Relaxed structures from a DFT study of interstitial K in Al4Sb3As (P-43m)

They can include metastable forms and reference structures, such as a clean host or a free molecule. Learned potentials proposed many of the starting structures, and made any amorphous part.

A periodic cell (Al24As6KSb18, charge +1), relaxed in r2SCAN+rVV10:
49
Lattice="-6.0351 -6.0351 6.0351 -6.0351 6.0351 6.0351 -6.0351 0 -12.0703" pbc="T T T"
Al -7.52 1.429 -7.499
Sb -9.071 -3.026 -6.11
As -5.964 0.055 -6.11
As -12.073 -0.017 -6.031
Sb -9.059 2.99 -6.035
Al -10.741 -4.718 -4.697
Al -7.373 -1.357 -4.694
Al -10.642 1.443 -4.6
Al -4.574 1.428 -4.556
Sb -12.151 -3.022 -3.028
K -9.052 -3.045 -3.015
Sb -15.085 -0.037 -3.01
Sb -3.016 -0.039 -3.017
Sb -9.05 0.057 -3.013
Sb -12.074 2.993 -3.016
Sb -6.026 2.992 -3.007
Al -13.527 1.43 -1.468
Al -4.558 -1.451 -1.404
Al -7.459 1.443 -1.423
Al -10.615 4.525 -1.439
Al -10.726 -1.358 -1.332
As -6.028 -0.017 0.006
Sb -9.041 2.99 0.015
Sb -9.034 -3.026 0.085
As -12.137 0.054 0.083
Al -4.587 1.422 1.443
Al -13.515 -1.511 1.451
Al -7.449 -1.444 1.477
Al -10.581 1.428 1.475
Al -7.48 4.533 1.483
Sb -6.034 -3.045 3.023
Sb -15.084 -0.1 3.021
Sb -9.038 -0.029 3.039
Sb -3.026 -0.03 3.006
Sb -11.987 3.013 3.036
Sb -6.033 2.962 3.024
Al -7.497 -4.609 4.568
Al -10.591 -1.497 4.589
Al -4.617 -1.443 4.568
Al -7.478 1.423 4.605
Al -4.582 4.532 4.565
Al -13.398 1.319 4.706
Sb -9.045 -3.061 6.036
Sb -9.057 2.974 6.046
As -6.106 5.93 5.965
As -11.997 -0.103 6.116
Al -7.507 -1.45 7.45
Al -10.605 1.427 7.514
Al -7.508 4.536 7.494

A periodic cell (Al24As6KSb18, charge -1), relaxed in r2SCAN+rVV10 with forces of up to 0.10 eV/Å left:
49
Lattice="-6.0351 -6.0351 6.0351 -6.0351 6.0351 6.0351 -6.0351 0 -12.0703" pbc="T T T"
Al -7.481 1.434 -7.514
Al -10.633 4.584 -7.458
Sb -9.163 -2.871 -6.205
Sb -9.064 2.984 -6.068
As -6.052 0.036 -6.019
Al -10.654 -4.604 -4.624
Al -7.476 -1.367 -4.584
Al -4.562 1.422 -4.576
Al -10.635 1.45 -4.598
Al -13.502 4.591 -4.577
Sb -12.077 -3.034 -3.05
Sb -9.052 0.03 -3.022
Sb -2.974 0.021 -3.005
Sb -12.081 3.007 -3.023
Sb -6.011 2.985 -3.002
Sb -5.866 -2.87 -2.897
Al -13.546 1.397 -1.553
Al -10.555 -1.514 -1.52
Al -7.479 1.446 -1.431
Al -4.507 -1.313 -1.314
Al -10.736 4.505 -1.311
As -11.98 -0.132 -0.083
Sb -9.039 -3.051 -0.006
As -0.017 0.006 -0.012
Sb -9.032 3.011 0.036
As -6.05 0.062 0.055
Al -7.491 -1.459 1.419
Al -13.525 -1.557 1.454
Al -10.512 1.391 1.48
K -13.571 1.516 1.506
Al -4.583 1.52 1.454
Al -7.469 4.582 1.463
Sb -6.036 -3.011 2.98
Sb -3.025 0.026 2.982
Sb -6.032 3.026 3.037
Sb -15.212 -0.174 3.144
Sb -9.011 -0.047 3.067
Al -4.709 -1.32 4.506
Al -7.453 -4.539 4.585
Al -10.643 -1.454 4.596
Al -13.479 1.41 4.623
Al -7.496 1.503 4.596
Sb -9.051 -3.016 6.007
As -12.057 -0.011 6.062
As -6.088 0.053 6.052
Sb -9.039 3.028 6.068
Al -7.482 -1.471 7.459
Al -10.62 1.47 7.474
Sb -9.094 -0.05 9.01

A periodic cell (Al24As6KSb18, atomic moments summing to 0.2 μB), relaxed in r2SCAN+rVV10:
49
Lattice="-6.0351 -6.0351 6.0351 -6.0351 6.0351 6.0351 -6.0351 0 -12.0703" pbc="T T T"
Al -7.474 -1.44 -10.617
Al -7.482 1.443 -7.507
Al -10.636 4.587 -7.464
Sb -9.173 -2.879 -6.202
Sb -9.068 2.987 -6.066
As -6.054 0.038 -6.015
Al -10.663 -4.608 -4.619
Al -7.477 -1.382 -4.584
Al -10.626 1.445 -4.598
Al -4.566 1.436 -4.58
Sb -12.08 -3.033 -3.05
Sb -9.049 0.023 -3.02
Sb -2.981 0.022 -3.014
Sb -12.074 3.011 -3.035
Sb -6.008 2.986 -2.998
Sb -5.867 -2.88 -2.889
Al -13.545 1.415 -1.564
Al -10.557 -1.522 -1.521
Al -7.474 1.444 -1.436
Al -4.499 -1.31 -1.314
Al -10.74 4.495 -1.31
As -11.981 -0.115 -0.086
Sb -9.038 -3.044 -0.003
As -0.02 0 -0.015
Sb -9.02 3.015 0.027
As -6.049 0.054 0.054
Al -7.485 -1.458 1.427
Al -13.522 -1.566 1.453
Al -10.502 1.411 1.478
K -13.571 1.514 1.506
Al -4.584 1.508 1.456
Al -7.464 4.588 1.468
Sb -6.04 -3.012 2.989
Sb -3.018 0.029 2.983
Sb -6.035 3.025 3.038
Sb -15.213 -0.172 3.144
Sb -9.014 -0.046 3.062
Al -4.708 -1.314 4.497
Al -7.463 -4.552 4.583
Al -10.636 -1.451 4.601
Al -13.486 1.415 4.632
Al -7.496 1.49 4.596
Sb -9.052 -3.016 6.013
As -12.055 -0.011 6.062
As -6.083 0.047 6.051
Sb -9.041 3.026 6.067
Al -7.485 -1.465 7.458
Al -10.621 1.463 7.478
Sb -9.09 -0.048 9.012

A periodic cell (Al48As12KSb36, charge +1), relaxed in r2SCAN+rVV10:
97
Lattice="6.0351 12.0703 6.0351 6.0351 6.0351 -12.0703 -6.0351 12.0703 -6.0351" pbc="T T T"
Al 1.425 16.634 -13.497
As 0.004 12.083 -12.073
Sb 3.02 15.087 -12.066
As -0.003 18.112 -12.068
Sb 3.019 21.134 -11.982
Al 4.554 10.651 -10.645
Al 1.446 13.525 -10.626
Al 4.581 16.637 -10.601
Al -1.453 16.664 -10.626
Al 1.429 19.543 -10.596
Al 4.608 22.723 -10.589
Sb 0 9.065 -9.057
Sb 5.941 9.061 -9.053
Sb 3.007 12.084 -9.052
Sb 0.004 15.1 -9.066
Sb 3.036 18.117 -9.059
Sb 6.025 27.157 -9.054
Sb 6.034 15.091 -9.036
Sb 6.044 21.132 -9.044
Sb 3.015 24.155 -9.04
Al 4.552 7.471 -7.463
Al 1.444 10.629 -7.488
Al -1.428 13.506 -7.518
Al 4.556 13.547 -7.489
Al 1.472 16.658 -7.516
Al 7.479 16.67 -7.476
Al 4.594 19.563 -7.48
Al 1.449 22.704 -7.477
Al 7.484 22.709 -7.483
Al 4.583 25.599 -7.473
Al 7.369 10.743 -7.372
Sb -3.018 15.096 -6.129
As 0.075 18.183 -6.113
Sb 3.013 3.03 -6.035
As -0.003 6.048 -6.031
Sb 3.004 9.065 -6.031
As 0.002 12.077 -6.038
As 5.958 12.148 -5.96
Sb 3.013 15.114 -6.034
Sb 9.033 15.089 -6.031
As 6.035 18.114 -6.033
Sb 3.035 21.145 -6.044
Sb 9.042 21.129 -6.042
Al -4.701 13.413 -4.7
Al -1.337 16.778 -4.701
Al 1.444 7.49 -4.589
Al -1.427 10.6 -4.61
Al 4.554 10.622 -4.563
Al 1.474 13.507 -4.607
Al 10.591 16.64 -4.572
Al 4.593 16.669 -4.586
Al 1.485 19.584 -4.589
Al 7.478 19.563 -4.587
Al 4.6 22.706 -4.595
Al 7.481 13.549 -4.549
Sb -3.02 6.045 -3.02
Sb 3.018 6.048 -3.029
Sb 0.004 9.053 -3.015
Sb 6.037 9.078 -3.022
Sb -3.019 11.985 -3.019
Sb 3.012 12.081 -3
K -3.02 15.095 -3.02
Sb 0.089 15.099 -3.017
Sb 6.026 15.11 -3
Sb 3.029 18.12 -3.021
Sb 9.037 18.109 -3.018
Sb 0.004 21.124 -3.037
Sb 3.018 24.143 -3.034
Al 1.425 4.616 -1.481
Al -1.453 7.49 -1.453
Al 4.581 7.511 -1.48
Al 1.47 10.602 -1.454
Al 4.596 19.563 -1.453
Al 1.463 22.675 -1.479
Al 4.59 13.527 -1.441
Al 1.481 16.688 -1.428
Al 7.476 16.671 -1.435
Al -1.426 19.591 -1.426
Al -1.338 13.414 -1.338
As -0.004 6.046 -0.004
Sb 3.035 9.055 -0.001
As 6.037 12.079 0
Sb 3.026 15.096 0.008
As 0.004 18.115 0.004
Sb 3.017 21.122 -0.01
As 0.072 12.007 0.072
Al 1.427 7.519 1.427
Al 4.594 10.634 1.443
Al 7.483 13.528 1.443
Al 4.587 16.674 1.448
Al 1.45 19.564 1.45
Al 1.473 13.538 1.474
Sb 3.018 6.134 3.018
Sb 3.018 12.064 3.018
Sb 6.028 15.094 3.006
Al 4.563 13.537 4.564
As 5.963 12.001 5.964

A periodic cell (Al24As6KSb18, charge +1), relaxed in HSE06:
49
Lattice="-6.0351 -6.0351 6.0351 -6.0351 6.0351 6.0351 -6.0351 0 -12.0703" pbc="T T T"
Al -7.523 1.432 -7.502
Sb -9.071 -3.025 -6.11
As -5.964 0.054 -6.11
As -12.073 -0.017 -6.031
Sb -9.059 2.99 -6.036
Al -10.737 -4.715 -4.694
Al -7.377 -1.36 -4.69
Al -10.638 1.445 -4.597
Al -4.571 1.431 -4.553
Sb -12.151 -3.022 -3.028
K -9.052 -3.045 -3.015
Sb -15.085 -0.036 -3.01
Sb -3.016 -0.038 -3.017
Sb -9.05 0.058 -3.013
Sb -12.074 2.993 -3.016
Sb -6.026 2.992 -3.007
Al -13.531 1.433 -1.472
Al -4.554 -1.454 -1.408
Al -7.463 1.446 -1.426
Al -10.611 4.522 -1.443
Al -10.723 -1.361 -1.335
As -6.028 -0.017 0.006
Sb -9.041 2.991 0.015
Sb -9.034 -3.026 0.085
As -12.137 0.054 0.083
Al -4.583 1.425 1.446
Al -13.519 -1.514 1.454
Al -7.452 -1.447 1.48
Al -10.578 1.431 1.479
Al -7.483 4.53 1.486
Sb -6.034 -3.045 3.023
Sb -15.084 -0.099 3.021
Sb -9.038 -0.029 3.039
Sb -3.026 -0.03 3.006
Sb -11.987 3.013 3.037
Sb -6.033 2.962 3.024
Al -7.501 -4.606 4.564
Al -10.588 -1.5 4.585
Al -4.614 -1.447 4.564
Al -7.482 1.426 4.602
Al -4.579 4.529 4.561
Al -13.402 1.322 4.703
Sb -9.045 -3.06 6.036
Sb -9.057 2.974 6.046
As -6.106 5.929 5.965
As -11.997 -0.103 6.116
Al -7.511 -1.453 7.454
Al -10.602 1.43 7.518
Al -7.511 4.533 7.498

A periodic cell (Al24As6KSb18, net moment 1 μB), relaxed in HSE06:
49
Lattice="-6.0351 -6.0351 6.0351 -6.0351 6.0351 6.0351 -6.0351 0 -12.0703" pbc="T T T"
Al -7.524 1.416 -7.505
Sb -9.066 -3.023 -6.109
As -5.96 0.047 -6.112
As -12.073 -0.011 -6.029
Sb -9.054 2.989 -6.037
Al -10.731 -4.716 -4.689
Al -7.378 -1.346 -4.688
Al -10.641 1.448 -4.597
Al -4.566 1.419 -4.552
Sb -12.151 -3.023 -3.021
K -9.05 -3.041 -3.014
Sb -3.011 -0.039 -3.01
Sb -9.049 0.061 -3.015
Sb -12.078 2.992 -3.009
Sb -6.026 2.99 -3.014
Al -13.536 1.421 -1.472
Al -4.562 -1.457 -1.411
Al -7.461 1.448 -1.425
Al -10.611 4.529 -1.445
Al -10.719 -1.347 -1.338
As -6.03 -0.012 0.006
Sb -9.047 2.988 0.018
Sb -9.039 -3.023 0.085
As -12.137 0.049 0.082
Al -4.584 1.437 1.443
Al -13.519 -1.504 1.454
Al -7.454 -1.452 1.474
Al -10.578 1.416 1.484
Al -7.487 4.526 1.481
Sb -6.032 -3.044 3.021
Sb -15.084 -0.104 3.02
Sb -9.035 -0.033 3.046
Sb -3.031 -0.033 3
Sb -11.988 3.012 3.033
Sb -6.031 2.963 3.022
Al -7.495 -4.595 4.566
Al -10.596 -1.507 4.583
Al -4.612 -1.45 4.572
Al -7.48 1.437 4.603
Al -4.575 4.527 4.567
Al -13.408 1.319 4.702
Sb -9.042 -3.06 6.034
Sb -9.057 2.976 6.044
As -6.103 5.934 5.967
As -12 -0.101 6.114
Al -7.503 -1.457 7.457
Al -10.605 1.44 7.514
Al -7.505 4.529 7.498
Sb -9.056 -0.038 9.055

A periodic cell (Al24As6KSb18, charge -1), relaxed in HSE06:
49
Lattice="-6.0351 -6.0351 6.0351 -6.0351 6.0351 6.0351 -6.0351 0 -12.0703" pbc="T T T"
Al -7.485 1.437 -7.517
Al -10.63 4.581 -7.462
Sb -9.163 -2.87 -6.205
Sb -9.064 2.984 -6.068
As -6.052 0.036 -6.019
Al -10.65 -4.602 -4.621
Al -7.479 -1.37 -4.58
Al -4.558 1.425 -4.573
Al -10.632 1.453 -4.595
Al -13.506 4.588 -4.574
Sb -12.077 -3.034 -3.05
Sb -9.052 0.03 -3.022
Sb -2.974 0.021 -3.004
Sb -12.081 3.007 -3.023
Sb -6.011 2.984 -3.002
Sb -5.866 -2.87 -2.896
Al -13.549 1.399 -1.557
Al -10.552 -1.517 -1.524
Al -7.482 1.449 -1.434
Al -4.504 -1.316 -1.318
Al -10.733 4.502 -1.315
As -11.98 -0.132 -0.083
Sb -9.038 -3.051 -0.006
As -0.017 0.006 -0.012
Sb -9.032 3.011 0.036
As -6.05 0.062 0.055
Al -7.494 -1.462 1.422
Al -13.528 -1.56 1.457
Al -10.508 1.394 1.484
K -13.571 1.516 1.506
Al -4.579 1.522 1.458
Al -7.472 4.579 1.467
Sb -6.036 -3.011 2.98
Sb -3.025 0.026 2.982
Sb -6.032 3.026 3.037
Sb -15.212 -0.173 3.144
Sb -9.011 -0.047 3.067
Al -4.706 -1.324 4.503
Al -7.457 -4.536 4.581
Al -10.64 -1.457 4.592
Al -13.482 1.413 4.62
Al -7.5 1.506 4.592
Sb -9.051 -3.015 6.007
As -12.057 -0.011 6.062
As -6.088 0.053 6.052
Sb -9.039 3.029 6.068
Al -7.485 -1.474 7.463
Al -10.617 1.473 7.478
Sb -9.094 -0.049 9.01

A periodic cell (Al24As6KSb18, net moment 1 μB), relaxed in HSE06:
49
Lattice="-6.0351 -6.0351 6.0351 -6.0351 6.0351 6.0351 -6.0351 0 -12.0703" pbc="T T T"
Al -7.48 -1.444 -10.611
Al -7.486 1.445 -7.509
Sb -9.171 -2.883 -6.193
Sb -9.072 2.986 -6.066
As -6.048 0.034 -6.021
Al -10.675 -4.606 -4.613
Al -7.483 -1.372 -4.581
Al -10.625 1.445 -4.593
Al -4.561 1.438 -4.577
Sb -12.085 -3.028 -3.048
Sb -9.053 0.023 -3.015
Sb -2.984 0.023 -3.012
Sb -12.071 3.015 -3.034
Sb -6.004 2.986 -2.996
Sb -5.878 -2.883 -2.892
Al -13.547 1.42 -1.574
Al -10.558 -1.523 -1.522
Al -7.476 1.446 -1.44
Al -4.5 -1.322 -1.328
Al -10.724 4.5 -1.326
As -11.983 -0.115 -0.084
Sb -9.038 -3.035 0.002
As -6.044 0.05 0.048
As -0.024 -0.004 -0.019
Sb -9.018 3.018 0.023
Al -7.486 -1.456 1.435
Al -13.526 -1.579 1.457
Al -10.493 1.419 1.479
K -13.571 1.511 1.505
Al -4.582 1.508 1.46
Al -7.47 4.585 1.473
Sb -6.04 -3.011 2.99
Sb -3.018 0.033 2.986
Sb -6.038 3.022 3.037
Sb -15.205 -0.162 3.138
Sb -9.017 -0.039 3.06
Al -4.695 -1.326 4.495
Al -7.469 -4.551 4.577
Al -10.626 -1.456 4.598
Al -13.491 1.419 4.643
Al -7.5 1.489 4.594
Al -4.599 4.582 4.597
Sb -9.05 -3.018 6.018
As -6.077 0.042 6.045
As -12.051 -0.015 6.064
Sb -9.041 3.027 6.066
Al -7.489 -1.463 7.462
Al -10.617 1.466 7.484
Sb -9.089 -0.045 9.016

A periodic cell (Al24As6KSb18, charge +1), relaxed in DD-RSH-CAM:
49
Lattice="-6.0351 -6.0351 6.0351 -6.0351 6.0351 6.0351 -6.0351 0 -12.0703" pbc="T T T"
Al -7.522 1.431 -7.501
Sb -9.071 -3.025 -6.11
As -5.964 0.054 -6.11
As -12.073 -0.017 -6.031
Sb -9.059 2.99 -6.036
Al -10.738 -4.716 -4.695
Al -7.376 -1.359 -4.691
Al -10.639 1.444 -4.597
Al -4.571 1.43 -4.553
Sb -12.151 -3.022 -3.028
K -9.052 -3.045 -3.015
Sb -15.085 -0.036 -3.01
Sb -3.016 -0.038 -3.017
Sb -9.05 0.058 -3.013
Sb -12.074 2.993 -3.016
Sb -6.026 2.992 -3.007
Al -13.53 1.432 -1.471
Al -4.555 -1.453 -1.407
Al -7.462 1.445 -1.425
Al -10.612 4.523 -1.442
Al -10.724 -1.36 -1.335
As -6.028 -0.017 0.006
Sb -9.041 2.991 0.015
Sb -9.034 -3.026 0.085
As -12.137 0.054 0.083
Al -4.584 1.424 1.445
Al -13.518 -1.513 1.454
Al -7.451 -1.447 1.479
Al -10.579 1.43 1.478
Al -7.483 4.53 1.486
Sb -6.034 -3.045 3.023
Sb -15.084 -0.099 3.021
Sb -9.038 -0.029 3.039
Sb -3.026 -0.03 3.006
Sb -11.987 3.013 3.037
Sb -6.033 2.962 3.024
Al -7.5 -4.607 4.565
Al -10.588 -1.5 4.586
Al -4.615 -1.446 4.565
Al -7.481 1.425 4.602
Al -4.579 4.53 4.562
Al -13.401 1.321 4.703
Sb -9.045 -3.061 6.036
Sb -9.057 2.974 6.046
As -6.106 5.929 5.965
As -11.997 -0.103 6.116
Al -7.51 -1.452 7.453
Al -10.603 1.429 7.517
Al -7.51 4.534 7.497

A periodic cell (Al24As6KSb18, net moment 1 μB), relaxed in DD-RSH-CAM:
49
Lattice="-6.0351 -6.0351 6.0351 -6.0351 6.0351 6.0351 -6.0351 0 -12.0703" pbc="T T T"
Al -7.523 1.416 -7.504
Sb -9.066 -3.023 -6.109
As -5.96 0.047 -6.112
As -12.073 -0.011 -6.029
Sb -9.054 2.989 -6.037
Al -10.732 -4.717 -4.69
Al -7.378 -1.346 -4.689
Al -10.642 1.447 -4.597
Al -4.567 1.418 -4.552
Sb -12.151 -3.023 -3.021
K -9.05 -3.041 -3.014
Sb -3.011 -0.039 -3.01
Sb -9.049 0.061 -3.015
Sb -12.078 2.992 -3.009
Sb -6.026 2.99 -3.014
Al -13.535 1.42 -1.471
Al -4.563 -1.456 -1.41
Al -7.46 1.447 -1.425
Al -10.612 4.53 -1.444
Al -10.72 -1.346 -1.337
As -6.03 -0.012 0.006
Sb -9.047 2.988 0.018
Sb -9.039 -3.023 0.085
As -12.137 0.049 0.082
Al -4.585 1.436 1.442
Al -13.519 -1.504 1.453
Al -7.453 -1.451 1.474
Al -10.579 1.416 1.483
Al -7.487 4.527 1.48
Sb -6.032 -3.044 3.021
Sb -15.084 -0.104 3.02
Sb -9.035 -0.033 3.046
Sb -3.031 -0.033 3
Sb -11.988 3.012 3.033
Sb -6.031 2.963 3.022
Al -7.494 -4.596 4.567
Al -10.597 -1.506 4.584
Al -4.613 -1.45 4.573
Al -7.479 1.436 4.604
Al -4.576 4.527 4.568
Al -13.407 1.318 4.703
Sb -9.042 -3.06 6.034
Sb -9.057 2.975 6.044
As -6.103 5.934 5.967
As -12 -0.101 6.114
Al -7.502 -1.457 7.456
Al -10.606 1.439 7.513
Al -7.504 4.53 7.497
Sb -9.056 -0.038 9.055

A periodic cell (Al24As6KSb18, charge -1), relaxed in DD-RSH-CAM:
49
Lattice="-6.0351 -6.0351 6.0351 -6.0351 6.0351 6.0351 -6.0351 0 -12.0703" pbc="T T T"
Al -7.484 1.436 -7.516
Al -10.63 4.582 -7.461
Sb -9.163 -2.87 -6.205
Sb -9.064 2.984 -6.068
As -6.052 0.036 -6.019
Al -10.651 -4.602 -4.621
Al -7.478 -1.369 -4.581
Al -4.559 1.424 -4.574
Al -10.633 1.452 -4.595
Al -13.505 4.588 -4.574
Sb -12.077 -3.034 -3.05
Sb -9.052 0.03 -3.022
Sb -2.974 0.021 -3.005
Sb -12.081 3.007 -3.023
Sb -6.011 2.984 -3.002
Sb -5.866 -2.87 -2.896
Al -13.549 1.399 -1.556
Al -10.552 -1.516 -1.523
Al -7.482 1.448 -1.433
Al -4.505 -1.315 -1.317
Al -10.733 4.503 -1.314
As -11.98 -0.132 -0.083
Sb -9.038 -3.051 -0.006
As -0.017 0.006 -0.012
Sb -9.032 3.011 0.036
As -6.05 0.062 0.055
Al -7.493 -1.461 1.422
Al -13.528 -1.559 1.456
Al -10.509 1.393 1.483
K -13.571 1.516 1.506
Al -4.58 1.522 1.457
Al -7.472 4.58 1.466
Sb -6.036 -3.011 2.98
Sb -3.025 0.026 2.982
Sb -6.032 3.026 3.037
Sb -15.212 -0.173 3.144
Sb -9.011 -0.047 3.067
Al -4.707 -1.323 4.504
Al -7.456 -4.537 4.582
Al -10.641 -1.456 4.593
Al -13.482 1.412 4.621
Al -7.499 1.505 4.593
Sb -9.051 -3.015 6.007
As -12.057 -0.011 6.062
As -6.088 0.053 6.052
Sb -9.039 3.028 6.068
Al -7.484 -1.474 7.462
Al -10.618 1.472 7.477
Sb -9.094 -0.049 9.01

A periodic cell (Al24As6KSb18, net moment 1 μB), relaxed in DD-RSH-CAM:
49
Lattice="-6.0351 -6.0351 6.0351 -6.0351 6.0351 6.0351 -6.0351 0 -12.0703" pbc="T T T"
Al -7.476 -1.443 -10.614
Al -7.485 1.445 -7.509
Al -10.633 4.585 -7.467
Sb -9.173 -2.879 -6.202
Sb -9.068 2.988 -6.066
As -6.054 0.038 -6.015
Al -10.661 -4.606 -4.616
Al -7.48 -1.385 -4.581
Al -10.624 1.447 -4.595
Al -4.563 1.438 -4.577
Sb -12.08 -3.033 -3.05
Sb -9.049 0.024 -3.02
Sb -2.981 0.023 -3.014
Sb -12.074 3.011 -3.035
Sb -6.008 2.986 -2.998
Sb -5.867 -2.88 -2.889
Al -13.548 1.417 -1.567
Al -10.554 -1.524 -1.524
Al -7.477 1.446 -1.439
Al -4.496 -1.312 -1.317
Al -10.737 4.493 -1.313
As -11.981 -0.115 -0.086
Sb -9.038 -3.043 -0.003
As -0.021 0 -0.015
Sb -9.02 3.016 0.027
As -6.049 0.054 0.054
Al -7.488 -1.46 1.43
Al -13.525 -1.568 1.456
Al -10.499 1.413 1.481
K -13.571 1.514 1.506
Al -4.581 1.51 1.459
Al -7.467 4.585 1.47
Sb -6.04 -3.012 2.989
Sb -3.018 0.03 2.984
Sb -6.035 3.025 3.038
Sb -15.213 -0.172 3.144
Sb -9.014 -0.045 3.062
Al -4.705 -1.316 4.494
Al -7.466 -4.55 4.58
Al -10.633 -1.454 4.598
Al -13.489 1.417 4.629
Al -7.499 1.492 4.593
Sb -9.052 -3.016 6.013
As -12.055 -0.011 6.062
As -6.083 0.047 6.051
Sb -9.041 3.027 6.067
Al -7.488 -1.467 7.461
Al -10.619 1.464 7.481
Sb -9.09 -0.047 9.012
